DFT results

## α-SnO, Sn vacancy complexed with interstitial H (V_Sn–H_i), charge -1, atom: Sn with 4 O at 2.12 to 2.34 Å, 3.5 Å from the defect
HSE06 ΔSCF on r2SCAN geometries results
remark: such values missed their lab check, which had only other elements
core-level Sn 3d binding-energy shift (relative to the perfect crystal): -0.43 eV

## amorphous La2O3 film on amorphous HfO2, model's 18 Hf atoms bonded to six O in the amorphous HfO2 in a stack
PBEsol on HSE06 geometries results
remark: atoms' shifts narrowly missed their lab check; one small model of the interface; the frozen core made Hf's shifts 21% too large in test molecules
mean initial-state Hf 4f binding-energy shift (relative to the mean line inside the amorphous HfO2): -0.18 eV
lowest initial-state Hf 4f binding-energy shift (relative to the mean line inside the amorphous HfO2): -0.78 eV
highest initial-state Hf 4f binding-energy shift (relative to the mean line inside the amorphous HfO2): 0.38 eV

## methylated amorphous SiO2 (a model of SiOCH), with 2.8 Si-CH3 and 1.4 OH per nm², carrying the product of C-H* + RuO4 → C-(RuO4·H)*, reaction RuO2(OH)(μ-O)* + H2 → RuHO2(μ-O)* + H2O, 1.45 nm² periodic slab model
r2SCAN+rVV10 results
remark: not checked against measurements; one patch of a glass that a learned potential made; the gaseous product is hardly bound there; the slab may have a lower form
reaction energy (from the separated reactants to the adsorbed products): 0.23 eV

## gas-phase reaction La(iPr)3 → La(iPr)2 + iPr
a collision-limit estimate on CCSD(T)//PBE0-D3(BJ) results
remark: not checked against measurements; the program warned about an electronic state
log10 of an upper bound on the high-pressure rate constant in s⁻¹ (200 °C): -7.4
log10 of an upper bound on the high-pressure rate constant in s⁻¹ (300 °C): -2.6
log10 of an upper bound on the high-pressure rate constant in s⁻¹ (400 °C): 0.8

## barium-doped tetragonal Hf0.5Zr0.5O2 (space group P42/nmc) with Ba on 3.12% of its cation sites and compensating vacancies on 1.56% of its O sites, +2% biaxial strain relative to the polar phase's (111) plane, lowest-energy orientation for this phase, one Zr16Hf15BaO63 SQS cell
r2SCAN+rVV10 results
remark: the tetragonal cell is distorted, and is tetragonal only on average
density: 7.971 g/cm³
effective polar phonon frequency: 252 cm-1

## surface reaction SiI3OC(CH3)(CHC(CH3)(O))(ads) → acac(ads) + SiI3(ads) on PtSi(011) with Si termination (lattice parameters b < a < c), acac: acetylacetonate
optB88-vdW//rev-vdW-DF2 results
remark: the same calculation in rev-vdW-DF2 missed its lab check; a lower, chelated state may have been missed; only an estimate, as no saddle converged
activation barrier from the adsorbed reactant: 1.19 eV

## cleavage of nitrogen from surface-bound HCN, with CH and N both staying adsorbed, on NbSi2(10-12) terminated by silicon
r2SCAN+rVV10//rev-vdW-DF2 results
remark: not checked against measurements; the surface itself rearranges
reaction energy (each species adsorbed separately): -0.76 eV

## post-reactive complex for HfF4 + AlCl3 → HfClF3 + AlCl2F (ligand exchange, gas phase), singlet state
ωB97M-V//ωB97X-D3(BJ) results
remark: not checked against measurements
enthalpy at 298 K relative to the separated reactants: -152.3 kJ/mol

## reaction CoCp(CO)2(g) + 2 SiH3N(CH3)2(g) → CoSi2(s) + 2 CH3NCH2(g) + 5/2 C2H2(g) + 2 CO(g) + 4 H2(g)
RPBE//rev-vdW-DF2 results
remark: this method missed its lab check, putting depositions too far uphill
electronic reaction energy: 7.45 eV
reaction free energy with each gas at 1 bar (200 °C): 1.76 eV
reaction free energy with each gas at 1 bar (300 °C): 0.74 eV
reaction free energy with each gas at 1 bar (400 °C): -0.28 eV

## Mg/Ti co-substituted wurtzite GaN with cation-site fractions of 25% Mg and 25% Ti, unstressed, disorder represented by a single Ga24Mg12Ti12N48 quasirandom cell
r2SCAN results
remark: not checked against measurements
lattice constant a: 3.263 Å
lattice constant c: 5.177 Å

## an isolated pair of neutral I and Tl atoms, lowest electronic state found, relative to the separate atoms
scalar-relativistic r2SCAN results
remark: not checked against measurements
interaction energy (0.9 Å apart): 587.2 eV
interaction energy (1 Å apart): 372.7 eV
interaction energy (1.1 Å apart): 238.6 eV

## pair of neutral Cr and As atoms in vacuum, head-on impact, CM-frame energies, lowest electronic state obtained
scalar-relativistic LDA results
remark: not checked against measurements
distance of closest approach (at 1 eV): 1.670 Å
distance of closest approach (at 3 eV): 1.602 Å
distance of closest approach (at 10 eV): 1.455 Å
distance of closest approach (at 30 eV): 1.256 Å
distance of closest approach (at 100 eV): 1.003 Å
distance of closest approach (at 300 eV): 0.772 Å